zinc monoselenide, Cu_Zn center, growth conditions chosen to minimise the dopant's formation energy, chemical potentials of -0.41 eV (Cu) and -1.7 eV (Zn) referenced to the elements; r²SCAN with HSE06 band edges (remark: not checked against measurements); defect formation energy of the -1 charge state for EF at the valence band edge 1.41 eV; midgap formation energy 0.20 eV
reaction Ru(CH3)Cp(CO)2* + O* → Ru(CH3)(CO)2* + cyclo[CH(O)CHCHCHCH]* on Ru(0001); r²SCAN+rVV10//rev-vdW-DF2 (remark: the same calculation in rev-vdW-DF2 missed its lab check; only an estimate, as no saddle converged); activation energy Ea (reference: reactants adsorbed separately) 2.02 eV
gas-phase reaction Ti(NMe2)4 + NH3 → Ti(NH2)(NMe2)3 + HNMe2; transition-state theory on PBE0-D3(BJ) (remark: not checked against measurements; the barrier from the reactants' complex may be much higher); log10 k_eff (s⁻¹) per molecule at 100 Pa co-reactant pressure and 200 °C -3.2; log10 k_eff (s⁻¹) per molecule at 100 Pa co-reactant pressure and 300 °C -2.2; log10 k_eff (s⁻¹) per molecule at 100 Pa co-reactant pressure and 400 °C -1.4
B-substituted GaN in the layered hexagonal phase, kept flat, with B at 4.17% cation-site occupancy, in-plane lattice fixed to that of wurtzite (0001) at +1% biaxial strain, one Ga46B2N48 special quasirandom structure; r²SCAN (remark: not checked against measurements); total energy difference with respect to the wurtzite-phase film 488.4 meV per formula unit
amorphous 2:2:1 indium-gallium-zinc oxide, O atom (bonded to 2 Ga and 1 Zn at 1.87 to 2.10 Å), quenched structure 2, no defects; r²SCAN with semicore states (remark: such values missed their lab check; a learned potential made the glass); ¹⁷O quadrupole coupling constant (C_Q) 5.02 MHz
coherent epitaxial Ti film on Au(111); r²SCAN+rVV10; epitaxial strain vs. relaxed hcp (0001) of the film material (tension > 0) -1.0 %
clean (111) surface of copper, band of the bend of CH bonded to two C (the 3rd highest in wavenumber of 8 such; 2 modes per cell) at the reacting site after the step aniline → NHPh* + H* (aniline dissociates at a bond to H), cell covering 0.9 square nanometres; r²SCAN+rVV10 (remark: such values missed their lab check in r2SCAN+rVV10; the product may have lower forms); intensity-weighted mean harmonic frequency 1174 cm-1; harmonic vibrational frequency upon H-to-D isotopic substitution 863 cm-1
gaseous As(CF3)⁻, doublet, anion of: (trifluoromethyl)arsenic; ωB97X-D3(BJ); net atomic charge of arsenic in the Hirshfeld scheme -0.58 e; trifluoromethyl group charge (Hirshfeld) -0.41 e; Hirshfeld spin population on the As atom 0.91; CF3 Hirshfeld spin population 0.09
antipolar orthorhombic (Pbca) Hf0.5Zr0.5O2 with In on 6.25% of the cation sites and Ta on 6.25% of the cation sites, stress-free, one quasi-random Hf14Zr14In2Ta2O64 cell; PBEsol (remark: not checked against measurements); smallest pseudocubic lattice constant 5.003 angstrom; pseudocubic lattice parameter bpc, with apc ≤ bpc ≤ cpc 5.059 angstrom; longest pseudocubic axis 5.228 angstrom
cadmium(II) telluride (space group #216), Cl_i at the 30° Cd-core Shockley partial, Burgers vector 1/6⟨112⟩, line along ⟨110⟩, glide plane (111), core structure: glide set, unreconstructed, one defect per 18.5 Å of line; HSE06 on r²SCAN geometries (remark: not checked against measurements); lowest-formation-energy charge state in the dislocation core, EF at midgap -1 e; lowest-formation-energy charge state in the bulk crystal, EF at midgap -1 e; charge transition level ε(+1/-1) in the bulk, relative to the VBM 0.71 eV
gaseous MoCpH⁻, sextet, anion of: (cyclopentadienyl)hydridomolybdenum; PBE0-D3(BJ)//ωB97X-D3(BJ); electronic spin-splitting energy, E(S = 1/2) − E(S = 5/2) 0.39 eV; electronic energy gap (quartet minus sextet) 0.44 eV
InGaZnO4 in the amorphous phase, In atom (bonded to 5 O and 1 H; to 5 O without the defect; 1.97 Å from the defect) at interstitial H (charge -1; as H on metal; nearest metals In at 1.9 Å, In at 2.0 Å, Zn at 3.3 Å, Zn at 3.3 Å and Ga at 3.3 Å); r²SCAN (remark: not checked against measurements; a learned potential made the glass; usually not the lowest form at this charge; without the cell's charged background, about 0.2 eV higher per unit of positive charge; with the core hole its sign may differ); initial-state chemical shift of the In 1s binding energy from its mean in the defect-free film -0.05 eV; initial-state chemical shift of the In 1s XPS binding energy from the same atom's defect-free value 0.13 eV
single H2O inserted into amorphous In-Ga-Zn oxide (4:2:3 cation ratio) as an intact molecule or an OH pair, at a site beside a void where it rests at charge 0 as two hydroxyls, with O bonded to Zn at 2.00 Å, In at 2.28 Å, In at 2.30 Å, and O bonded to Ga at 1.92 Å, In at 2.25 Å; HSE06 (relaxed in HSE06) (remark: a learned potential made the glass; not checked against measurements, and a related check on crystals missed; one site in one model); reaction energy for dissociation of the molecule into two hydroxyls -0.89 eV
gaseous Mo2Cl10, from the crystal with space group Pnma, 4 formula units per primitive cell; r²SCAN on an unrelaxed geometry taken from a crystal; energy of the broken-symmetry S = 0 state relative to the S = 1 state 0.0 kJ/mol; energy of the S = 0 state relative to the S = 1 state 72 kJ/mol; energy of the S = 2 state relative to the S = 1 state 174 kJ/mol; energy of the S = 3 state relative to the S = 1 state 347 kJ/mol
β-Si3N4(0001) with 6.0 NH2 and 6.0 NH per nm², Al atom (in AlCl2; bonded to 2 Cl, and to 3 N of the surface) of the adsorbed product of the step N-H* + AlCl3 → N-AlCl2* + HCl, coverage 0.67 per nm²; r²SCAN ΔSCF on r²SCAN+rVV10 geometries (remark: its lab check passed, but had no case like this; its calibration, in a metal, may not carry over; the product may have lower forms); Al 2p3/2 XPS binding energy referred to the vacuum level of the surface before adsorption and calibrated to a single measured peak 78.40 eV
polar o-phase (Pca21) HfO2 (100) film with 6 layers of metal ions and vacuum on both sides, polar axis c, 1×2 cell, bare, doped with 1 Al for Hf and 1 interstitial H per 51 Å² cell, dopants in the second cation layer; r²SCAN+rVV10 (remark: not checked against measurements; includes a lasting rearrangement of the host; the k-mesh can miss a band edge); E_vac − E_VBM at the surface closest to the dopants 7.92 eV; E_vac − E_VBM at the far surface 7.67 eV; electron affinity χ on the dopant side 3.62 eV; χ (surface far from the dopants) 3.37 eV; calculated energy band gap (counting any surface states) 4.30 eV
gas-phase reaction WF6 + Si(OCH3)(OSiH3)3 → W(OSi(OSiH3)3)F5 + CH3F, second reactant: a molecular model of a methoxy group; surface modeled: silica; ωB97M-V//ωB97X-D3(BJ) (remark: not checked against measurements); activation enthalpy at 298 K relative to the separated reactants on the singlet surface 211.7 kJ/mol
wurtzite Al0.67Sc0.33N with Lu on 8.33% of the cation sites, stress-free, one quasi-random Al28Sc16Lu4N48 cell, lowest unconstrained path found for polarization reversal in 48 formula units; HSE06 on r²SCAN+rVV10 geometries (remark: not checked against measurements); ferroelectric switching barrier 59.1 meV per formula unit
beryllium- and germanium-codoped wurtzite AlN, with 25% and 25% of cation sites occupied, respectively, stress-free, Al24Be12Ge12N48 SQS supercell, one configuration; r²SCAN (remark: the same calculation in r2SCAN+rVV10 missed its lab check); thickness-extensional coupling factor squared, k_t² 2.1 %
loss of one F atom from adsorbed AlFI to the Al/Rh-terminated RhAl(110) surface, leaving AlI* and F*; rev-vdW-DF2 (remark: this method missed its lab check; a pose with a barely broken bond is lower); reaction barrier measured from the adsorbed reactant 0.95 eV
a shorted capacitor of wurtzite AlN (0001) between Si-ended NiSi2(001) electrodes, 8 cation planes thick, fluorite-type NiSi2 strained to fit the film, abrupt single-domain model; PBEsol on r²SCAN+rVV10 geometries (remark: not checked against measurements; an electrode reconstructed); out-of-plane electric field Ez inside the film (negative if antiparallel to P) 3.8 MV/cm
CF2 on amorphous SiO2 with 4.1 Si-CH3 groups/nm², coverage 0.69 per nm², reacted: CHF2 (with H from the surface, on C); HSE06-D3//r²SCAN+rVV10 (remark: not checked against measurements; one small patch, and a learned potential made the glass; other products may be lower); E_ads for reactive adsorption from the gas phase (negative if exothermic) -2.80 eV
the reaction Al(CH3CH(CH2)CH3)2(EtCp)* → Al(CH3CH(CH2)CH3)(EtCp)* + CH3CH(CH2)CH3* on Al/Ir-terminated IrAl(110); r²SCAN+rVV10//rev-vdW-DF2 (remark: the same calculation in rev-vdW-DF2 missed its lab check; only an estimate, as no saddle converged); reaction barrier measured from the adsorbed reactant 0.56 eV; ETS relative to the gas-phase reactant -3.40 eV
amorphous In-Ga-Zn oxide (In:Ga:Zn = 3:2:1), O atom (bonded to 1 In, 1 Ga and 1 Zn at 1.80 to 2.11 Å) (the higher in coupling of 2 such), defect-free, quenched sample 2; r²SCAN (remark: such values missed their lab check; a learned potential made the glass); ¹⁷O quadrupole coupling constant (C_Q) 4.70 MHz; quadrupolar asymmetry 0.55